Computed values

monoclinic Cr<sub>2</sub>Fe<sub>3</sub>Rh<sub>4</sub> (C2/m) by r²SCAN+SOC => spin magnetisation 0.43 T
ZrFe4Al (F-43m) by r²SCAN+SOC => spin magnetisation 1.06 T
tetragonal Fe<sub>2</sub>NiPd (I4/mmm) by r²SCAN+SOC => spin magnetisation 1.64 T
tetragonal Sc<sub>3</sub>Co<sub>2</sub>In (P4/mmm) by r²SCAN+SOC => spin magnetisation 0.15 T
tetragonal CaMnCuAs<sub>2</sub> (I-4m2) by r²SCAN+SOC => spin magnetisation 0.49 T
rhombohedral Y<sub>2</sub>Co<sub>3</sub>Ge (R-3m) by r²SCAN+SOC => spin magnetisation 0.44 T
NiMnS3 (R-3) by r²SCAN+SOC => spin magnetisation 0.15 T
tetragonal Rb<sub>2</sub>MoOF<sub>5</sub> (I4mm) by r²SCAN+SOC => spin magnetisation 0.07 T
cubic TiVIrAl (F-43m) by r²SCAN+SOC => spin magnetisation 0.60 T
orthorhombic Fe<sub>3</sub>Ni<sub>13</sub> (Amm2) by r²SCAN+SOC => spin magnetisation 1.22 T
tetragonal EuHI (P4/nmm) by r²SCAN+SOC => spin magnetisation 1.11 T
rhombohedral Bi<sub>2</sub>MgInO<sub>6</sub> (R3) by r²SCAN+SOC => spin magnetisation 0.09 T
orthorhombic VFe<sub>14</sub>Al (Cmmm) by r²SCAN+SOC => spin magnetisation 2.05 T
orthorhombic CrFe<sub>3</sub> (Cmmm) by r²SCAN+SOC => spin magnetisation 1.73 T
trigonal NaLiTcF<sub>6</sub> (P-31c) by r²SCAN+SOC => spin magnetisation 0.31 T
cubic Ni<sub>7</sub>Cu (Fm-3m) by r²SCAN+SOC => spin magnetisation 0.63 T
YCo3C (Pm-3m) by r²SCAN+SOC => spin magnetisation 0.69 T
cubic Cu<sub>3</sub>FeS<sub>4</sub> (P-43m) by r²SCAN+SOC => spin magnetisation 0.23 T
Fe2Rh (I4/mmm) by r²SCAN+SOC => spin magnetisation 2.13 T
orthorhombic ScFe<sub>2</sub>Ga (Pmma) by r²SCAN+SOC => spin magnetisation 0.80 T
cubic Mn<sub>2</sub>CoAl (F-43m) by r²SCAN+SOC => spin magnetisation 0.46 T [measured: saturation moment per atom 0.5 μB (inverse Heusler)]
cubic YCr<sub>2</sub>Al<sub>20</sub> (Fd-3m) by r²SCAN+SOC => spin magnetisation 0.10 T
tetragonal Zr<sub>3</sub>Co<sub>2</sub>Rh (P4/mmm) by r²SCAN+SOC => spin magnetisation 0.29 T
Ti4MnCo5 (P4/mmm) by r²SCAN+SOC => spin magnetisation 0.70 T
cubic GaCr<sub>2</sub>Te<sub>4</sub> (Fd-3m) by r²SCAN+SOC => spin magnetisation 0.41 T
Zn3MnO4 (Pmn21) by r²SCAN+SOC => spin magnetisation 0.60 T
cubic AgMn<sub>2</sub>Se<sub>4</sub> (Fd-3m) by r²SCAN+SOC => spin magnetisation 0.52 T
tetragonal CrMnAl<sub>4</sub> (P4/mmm) by r²SCAN+SOC => spin magnetisation 0.05 T
rhombohedral Ba<sub>2</sub>GdSbO<sub>6</sub> (R-3) by r²SCAN+SOC => spin magnetisation 0.53 T
cubic NbFe<sub>5</sub> (F-43m) by r²SCAN+SOC => spin magnetisation 1.74 T
tetragonal Hf<sub>2</sub>FeNi<sub>9</sub> (P4/mmm) by r²SCAN+SOC => spin magnetisation 0.44 T
cubic Bi<sub>12</sub>CoO<sub>20</sub> (I23) by r²SCAN+SOC => spin magnetisation 0.11 T